Simulation summary

formula & symmetry & system & method & remark & result \\
\hline
Ti3Fe4Ga & P4/mmm & (110) surface, 6.2 Å film & DFT-r2SCAN & doubtful & density of states within about 0.2 eV of the Fermi level 0.833 states/eV per atom; spin polarisation near the Fermi level -36.83 %; largest spin moment on one atom 2.214 μB \\
VIr$_{8}$Ni$_{2}$ & C2/m & (100)-oriented surface, 19.5 Å thick layer & vdW-DF2 & - & density of states within about 0.2 eV of the Fermi level 1.051 states/eV per atom \\
Cr$_{3}$Ru & P4/mmm & (110)-oriented surface, 4.0 Å thick layer & r²SCAN+rVV10 & doubtful: the run may have ended in a false, metastable or unconverged electronic or spin state & density of states within about 0.2 eV of the Fermi level 1.248 states/eV per atom; spin polarisation near the Fermi level 65.04 %; largest spin moment on one atom 3.299 μB \\
CaZr$_{4}$Zn$_{5}$ & P4/mmm & (110)-oriented surface, 9.5 Å thick layer & HSEsol & - & density of states within about 0.2 eV of the Fermi level 0.554 states/eV per atom \\
La$_{6}$ZnBi$_{2}$ & P$\bar{6}$2m & (10$\bar{1}$0)-oriented surface, 7.5 Å thick layer & DFT-HSE06 & - & density of states within about 0.2 eV of the Fermi level 1.359 states/eV per atom \\
Ti$_{4}$GaC$_{2}$As & P$\bar{6}$m2 & (11$\bar{2}$0)-oriented surface, 6.2 Å thick layer & DFT-r2SCAN & - & density of states within about 0.2 eV of the Fermi level 0.557 states/eV per atom \\
SrPdGa$_{2}$ & R$\bar{3}$m & (11$\bar{2}$0)-oriented surface, 10.8 Å thick layer & DFT-r2SCAN & - & density of states within about 0.2 eV of the Fermi level 0.706 states/eV per atom \\
Bi$_{3}$SeS$_{3}$ & P2$_{1}$/m & (010)-oriented surface, 9.6 Å thick layer & DFT-PBEsol & - & density of states within about 0.2 eV of the Fermi level 0.176 states/eV per atom \\
ZrTa$_{2}$C$_{3}$ & C2/c & (010)-oriented surface, 9.6 Å thick layer & DFT-PBEsol & - & density of states within about 0.2 eV of the Fermi level 0.378 states/eV per atom \\
Ti6PtTe2 & P-62m & (10-10) surface, 6.2 Å film & r²SCAN+SOC & - & density of states within about 0.2 eV of the Fermi level 1.478 states/eV per atom \\
TiZnBi & - & film with its surfaces parallel to the (001) planes, film thickness ca. 14 Å, Miller indices {001} in the underlying tetragonal lattice, Sn substitution at the outermost Bi positions & HSE03+SOC & - & density of states within about 0.2 eV of the Fermi level 0.290 states/eV per atom \\
CaPuO4 & R-3m & - & DFT-r2SCAN & doubtful & density of states within about 0.2 eV of the Fermi level 0.521 states/eV per atom; spin polarisation near the Fermi level 100 % \\
RuCoGa$_{2}$ & Fm$\bar{3}$m & - & DFT (LDA) & - & density of states within about 0.2 eV of the Fermi level 0.426 states/eV per atom; mean Fermi velocity 5.295 10⁵ m/s \\
Au$_{2}$Cu$_{3}$Al$_{2}$ & C2/m & (001)-oriented surface, 6.3 Å thick layer & r²SCAN+SOC & - & density of states within about 0.2 eV of the Fermi level 0.423 states/eV per atom \\
Ba$_{2}$PtCuZn$_{6}$ & R$\bar{3}$m & (11$\bar{2}$0)-oriented surface, 9.9 Å thick layer & DFT-PBEsol & - & density of states within about 0.2 eV of the Fermi level 0.493 states/eV per atom \\
HfPo & Fm$\bar{3}$m & - & DFT-r2SCAN & - & density of states within about 0.2 eV of the Fermi level 1.039 states/eV per atom; mean Fermi velocity 5.387 10⁵ m/s \\
ScInO & R$\bar{3}$m & - & GAM & - & density of states within about 0.2 eV of the Fermi level 0.342 states/eV per atom \\
Sr2MgIn2 & P4/mbm & - & DFT-PBEsol & - & density of states within about 0.2 eV of the Fermi level 0.846 states/eV per atom; shear modulus (Hill average) 18.70 GPa; Young's modulus (Hill average) 46.80 GPa; elastic constant C11 52.84 GPa; elastic constant C12 16.38 GPa; elastic constant C13 23.64 GPa \\
Cu$_{8}$Sn & I4/mmm & - & DFT-HSE06 & doubtful & density of states within about 0.2 eV of the Fermi level 0.198 states/eV per atom \\
YPdGa & Pnma & (001)-oriented surface, 7.5 Å thick layer & DFT-r2SCAN & - & density of states within about 0.2 eV of the Fermi level 0.682 states/eV per atom \\
MgSc$_{3}$Pd$_{2}$ & - & film with its surfaces parallel to the (110) planes, ~12 Å thick, outermost Mg replaced by Cd & GAM & - & density of states within about 0.2 eV of the Fermi level 1.039 states/eV per atom \\
HfTi$_{2}$N & Cmmm & (100)-oriented surface, 11.4 Å thick layer & WC & - & density of states within about 0.2 eV of the Fermi level 0.777 states/eV per atom \\
Y$_{2}$Pd$_{2}$In & P4/mbm & (100)-oriented surface, 7.7 Å thick layer & MS-B86bl & doubtful & density of states within about 0.2 eV of the Fermi level 0.633 states/eV per atom \\
CoPt$_{2}$Cu & P4/mmm & - & DFT-PBEsol & - & density of states within about 0.2 eV of the Fermi level 0.733 states/eV per atom; mean Fermi velocity 4.313 10⁵ m/s; spin polarisation near the Fermi level -41.83 %; shear modulus (Hill average) 103.4 GPa; Young's modulus (Hill average) 271.2 GPa; elastic constant C11 426.3 GPa \\